Crystal & Symmetry & Functional & Elastic constant (C11) [GPa] & Elastic constant (C12) [GPa] & Elastic constant (C13) [GPa] & Elastic constant (C33) [GPa] & Elastic constant (C44) [GPa] & Elastic constant (C66) [GPa] \\
\hline
Sc2NiPt & P4/mmm & DFT-r2SCAN & 199 & 88.6 & 111 & 190 & 56.5 & 37.8 \\